Computed values

DFT-r2SCAN run on tetragonal calcium nickel rhodium phosphide CaNiRhP2 (space group I4/mmm) finished: Bader volume averaged over Ca sites = 12.1 Å³, Bader volume averaged over Ni sites = 12.2 Å³, Bader volume averaged over Rh sites = 17.0 Å³, Bader volume averaged over P sites = 16.9 Å³